compound, symmetry, case, theory, result
magnesium zinc indium oxide (MgZn2In2O6), "R3m, no. 160", -1% biaxial strain in the (11-20) plane, DFT-PBEsol, elastic strain energy 1.355 meV/atom; mean biaxial stress (tension positive) -1.692 GPa
intermetallic Zr2Fe2Al, "Immm, no. 71", +3% uniaxial strain along [100], EAM (force field), elastic strain energy 3.544 meV/atom; stress along the uniaxial loading direction (positive for tension) 2.390 GPa
L12 Au3Cu, -, +3.6% shear strain between [110] and [001], HISS, elastic strain energy 2.147 meV/atom; shear stress component 1.451 GPa
V2Al, Cmcm, +2% biaxial strain in the (010) plane, PET-MAD-S 1.6 (machine-learned potential), elastic strain energy 4.690 meV/atom; mean biaxial stress (tension positive) 2.749 GPa
InAl2P2Sb, "P3m1, no. 156", +2.4% biaxial strain in the (0001) plane, PET-OMAD-S (machine-learned potential), elastic strain energy 10.27 meV/atom; mean biaxial stress (tension positive) 2.761 GPa
ordered In0.25Al0.75As0.5Sb0.5, "R3m, no. 160", -3% biaxial strain in the (0001) plane, r²SCAN+SOC, elastic strain energy 21.33 meV/atom; mean biaxial stress (tension positive) -4.314 GPa
zinc indium selenide (ZnIn2Se4), "P-42m, no. 111", -2% biaxial strain in the (001) plane, DFT-PBEsol, elastic strain energy 3.510 meV/atom; mean biaxial stress (tension positive) -1.092 GPa
La3YSc4Sb4, I4mm, +5.4% shear strain between [001] and [100], PET-MAD-S 1.6 (machine-learned potential), elastic strain energy 6.809 meV/atom; shear stress component 1.423 GPa
AcScTeO6, "P312, no. 149", -2% uniaxial strain along [0001], DFT-r2SCAN, elastic strain energy 2.087 meV/atom; stress along the uniaxial loading direction (positive for tension) -2.234 GPa
RuCo2Ni2, R-3m, +1.6% biaxial strain in the (0001) plane, MACE-MPA-0 (machine-learned potential), elastic strain energy 8.840 meV/atom; mean biaxial stress (tension positive) 7.180 GPa
SrAlInSnO6, "R3, no. 146", -1% biaxial strain in the (11-20) plane, DFT-PBEsol, elastic strain energy 1.851 meV/atom; mean biaxial stress (tension positive) -2.095 GPa
ordered CuGaS0.5Te1.5, "C2, no. 5", -1% biaxial strain in the (001) plane, r²SCAN+SOC, elastic strain energy 1.569 meV/atom; mean biaxial stress (tension positive) -1.017 GPa
Ta10MoW, C2/m, -0.75% biaxial strain in the (001) plane, EAM (force field), elastic strain energy 2.020 meV/atom; mean biaxial stress (tension positive) -2.468 GPa
strontium thioaluminate (SrAl2S4), "I422, no. 97", "+1.6% biaxial strain in the (110) plane, other dimensions held", r²SCAN+D3(BJ), elastic strain energy 4.311 meV/atom; mean biaxial stress (tension positive) 1.802 GPa
ordered In0.5Al0.5P0.75As0.25, "P-4m2, no. 115", +1.5% uniaxial strain along [110], DFT-PBEsol, elastic strain energy 1.124 meV/atom; stress along the uniaxial loading direction (positive for tension) 1.047 GPa
γ-TeO2, P212121, +3% shear strain between [010] and [001], N12, elastic strain energy 1.876 meV/atom; shear stress component 1.264 GPa
enargite Cu3AsS4, -, +1% biaxial strain in the (100) plane, MACE-MPA-0 (machine-learned potential), elastic strain energy 1.292 meV/atom; mean biaxial stress (tension positive) 1.111 GPa
Bi3S3O2, "I4/mmm, no. 139", -1.5% uniaxial strain along [100], r²SCAN+D3(BJ), elastic strain energy 1.475 meV/atom; stress along the uniaxial loading direction (positive for tension) -1.540 GPa
Ga5Al2SbAs6, R3m, +3% uniaxial strain along [11-20], MACE-MPA-0 (machine-learned potential), elastic strain energy 5.298 meV/atom; stress along the uniaxial loading direction (positive for tension) 2.285 GPa
WAlO4, C2/m, +2% biaxial strain in the (001) plane, DFT-PBEsol, elastic strain energy 9.923 meV/atom; mean biaxial stress (tension positive) 7.961 GPa
hexagonal barium bromide, -, +1.5% uniaxial strain along [1-100], DFT-PBEsol, elastic strain energy 0.712 meV/atom; stress along the uniaxial loading direction (positive for tension) 0.466 GPa
In2Ga3NAs4, "R3m, no. 160", +1% biaxial strain in the (0001) plane, r²SCAN+rVV10, elastic strain energy 2.162 meV/atom; mean biaxial stress (tension positive) 1.564 GPa
SnSi2Ge3, "P3m1, no. 156", -0.5% biaxial strain in the (0001) plane, PET-OMat-S (machine-learned potential), elastic strain energy 0.531 meV/atom; mean biaxial stress (tension positive) -0.697 GPa
LiO, P42/mnm, +0.8% uniaxial strain along [100], DFT-r2SCAN, elastic strain energy -0.014 meV/atom; stress along the uniaxial loading direction (positive for tension) -0.059 GPa
zinc blende mercury sulfide, -, +1.2% shear strain between [110] and [001], PET-OMAD-S (machine-learned potential), elastic strain energy 0.285 meV/atom; shear stress component 0.286 GPa
zinc sulphide (ZnS), "P3m1, no. 156", +5.4% shear strain between [0001] and [1-100], DFT-PBEsol, elastic strain energy 5.120 meV/atom; shear stress component 1.580 GPa
c-boron arsenide, -, +1.6% uniaxial strain along [110], DFT (LDA), elastic strain energy 3.204 meV/atom; stress along the uniaxial loading direction (positive for tension) 4.871 GPa
ordered Ba0.5Sr0.5MoO4, "Pm, no. 6", +1.6% biaxial strain in the (100) plane, PET-OMAD-S (machine-learned potential), elastic strain energy 1.132 meV/atom; mean biaxial stress (tension positive) 0.694 GPa
cubic boron nitride, -, +1.2% uniaxial strain along [111], DFT-r2SCAN, elastic strain energy 2.432 meV/atom; stress along the uniaxial loading direction (positive for tension) 11.55 GPa
sodium bismuth tantalum oxide (NaBi2TaO6), "R3, no. 146", -1.5% biaxial strain in the (10-10) plane, DFT-r2SCAN, elastic strain energy 1.481 meV/atom; mean biaxial stress (tension positive) -1.145 GPa
intermetallic La2Ag4ZnIn3, "Amm2, no. 38", +2.25% shear strain between [100] and [010], DFT-PBEsol, elastic strain energy 0.995 meV/atom; shear stress component 0.638 GPa
Cd3STe2, "Imm2, no. 44", -3% biaxial strain in the (001) plane, AM05, elastic strain energy 7.632 meV/atom; mean biaxial stress (tension positive) -1.372 GPa